A thin film exposing the (001) face of Pd2 Te1 (t ≈ 12 Å, outermost Pd atoms replaced with Ag) was studied in r2SCAN, where its workfunction equals 3.9 eV.